Calculated properties

Q: What does HSE06 give for gallium vacancy near the heterointerface of pseudomorphic Al0.25Ga0.75N grown on GaN(0001) (GaN (0001) Ga-face against Al0.25Ga0.75N, interface 1, 1.0 Å into GaN, site bonded to 4 N) (remark: one site in one model; this method missed its lab check)?
A: The defect level above the GaN VBM for a change of charge from 0 to -1 with atoms frozen in the initial-state geometry is 1.85 eV, the Franck-Condon shift in the final state of the 0 → -1 charge transition is 0.47 eV, the defect level above the GaN VBM for a change of charge from -1 to 0 with atoms frozen in the initial-state geometry is 0.89 eV, the Franck-Condon shift in the final state of the -1 → 0 charge transition is 0.49 eV and the offset ΔQ of the potential energy minima in the configuration coordinate diagram, 0/-1 is 1.7 amu^½ Å.